compound  space group  method  calculated spin-orbit-corrected G0W0 minimum direct gap [eV]  calculated G0W0+SOC direct–fundamental gap difference [eV]
Br2Sr  No. 61  G0W0@r²SCAN (with r²SCAN's spin-orbit coupling added)  6.98  0.00
Zn2SiS2  Pmn21  G0W0@r²SCAN (with r²SCAN's spin-orbit coupling added)  2.01  0.00